| compound | space group | system | functional | remark | result | expt. |
|---|---|---|---|---|---|---|
| TiMoFe2 | P4/mmm | - | WC | - | density of states within about 0.2 eV of the Fermi level 0.866 states/eV per atom; mean Fermi velocity 2.953 10⁵ m/s; spin polarisation near the Fermi level 44.47 %; largest spin moment on one atom 1.188 μB | - |
| 3R-niobium disulfide | - | 2D sheet, 2 layers | rVV10 | - | density of states within about 0.2 eV of the Fermi level 0.977 states/eV per atom | - |
| TiWC2(11-20) surface | R-3m | 6.0 Å film | revPBE | - | density of states within about 0.2 eV of the Fermi level 0.431 states/eV per atom | - |
| YSc | P-6m2 | (11-20) surface, 5.2 Å film | DFT-LDA | - | density of states within about 0.2 eV of the Fermi level 2.166 states/eV per atom | - |
| TiNbSi2(0 1 0) surface | Cmmm | 4.5 Å film | DFT-LDA | - | density of states within about 0.2 eV of the Fermi level 0.646 states/eV per atom | - |
| D1a WNi4(0 0 1) surface | - | 7.1 Å film | DFT-LDA | - | density of states within about 0.2 eV of the Fermi level 0.951 states/eV per atom | - |
| bct tin | I4/mmm | - | DFT-LDA | - | density of states within about 0.2 eV of the Fermi level 0.495 states/eV per atom; mean Fermi velocity 16.23 10⁵ m/s | - |
| HfGa2-type TiAl2(0 0 1) surface | - | 6.0 Å film | GGA-PBEsol | - | density of states within about 0.2 eV of the Fermi level 0.431 states/eV per atom | - |
| PtPd2 | I4/mmm | (001) surface, 11.9 Å film | GGA-PBEsol | - | density of states within about 0.2 eV of the Fermi level 2.066 states/eV per atom | - |
| Mg3Lu | - | (111) surface slab, about 10 Å thick, with Li for the outermost Lu | revPBE | - | density of states within about 0.2 eV of the Fermi level 0.682 states/eV per atom | - |
| orthorhombic Cu2GeSe3 | Imm2 | (100) surface, 8.0 Å film | PBE+D3(BJ) | doubtful | density of states within about 0.2 eV of the Fermi level 0.156 states/eV per atom | - |
| gallium (Ga) | Cmce | (0 1 0) surface plane, 3.9 Å film | GGA-PBE | doubtful | density of states within about 0.2 eV of the Fermi level 0.369 states/eV per atom | - |
| beta-tin-type indium antimonide(1 0 0) surface | I-4m2 | 8.7 Å film | r2SCAN+SOC | - | density of states within about 0.2 eV of the Fermi level 0.355 states/eV per atom | - |
| BaCuNiAs2 | I-4m2 | - | GGA-PBE | - | density of states within about 0.2 eV of the Fermi level 0.593 states/eV per atom | - |
| FeCoNi | P3m1 | - | r2SCAN+rVV10 | - | density of states within about 0.2 eV of the Fermi level 0.950 states/eV per atom; mean Fermi velocity 3.081 10⁵ m/s; spin polarisation near the Fermi level -71.59 %; largest spin moment on one atom 2.893 μB | - |
| TaWN2 | Imm2 | (100) surface, 7.3 Å film | r²SCAN | - | density of states within about 0.2 eV of the Fermi level 0.395 states/eV per atom | - |
| monoclinic molybdenum ditelluride | - | 2D sheet, 1 layer | r²SCAN | - | density of states within about 0.2 eV of the Fermi level 0.226 states/eV per atom | - |
| gupeiite (triiron silicide) | - | - | DFT-LDA | - | density of states within about 0.2 eV of the Fermi level 0.973 states/eV per atom; mean Fermi velocity 1.897 10⁵ m/s; spin polarisation near the Fermi level 13.26 %; largest spin moment on one atom 2.400 μB | ordered moment 2.15 μB (Cu2MnAl type, for Fe, Fe II site) |
| niobium diselenide (NbSe2) | P63/mmc | 2D sheet, 1 layer | vdW-DF-cx | - | density of states within about 0.2 eV of the Fermi level 0.889 states/eV per atom | - |
| Ni3Sn-type Ti3In(0001) surface | - | 4.7 Å film | GGA-PBEsol | - | density of states within about 0.2 eV of the Fermi level 2.174 states/eV per atom | - |
| PtHg2GaPb2 | R-3m | (11-20) surface, 7.1 Å film | GGA-PBEsol | doubtful | density of states within about 0.2 eV of the Fermi level 0.383 states/eV per atom | - |
| LiMg2Sn | Cm | - | GGA-PBE | - | density of states within about 0.2 eV of the Fermi level 0.329 states/eV per atom; mean Fermi velocity 9.018 10⁵ m/s | - |
| hexagonal titanium diboride(11-20) surface | - | 10.6 Å film | GGA-PBEsol | - | density of states within about 0.2 eV of the Fermi level 0.452 states/eV per atom | - |
| MnTiSe3 | R3m | 2D sheet, 1 layer | DFT-LDA | not the ground state | density of states within about 0.2 eV of the Fermi level 0.642 states/eV per atom; spin polarisation near the Fermi level 48.57 %; largest spin moment on one atom 4.266 μB | - |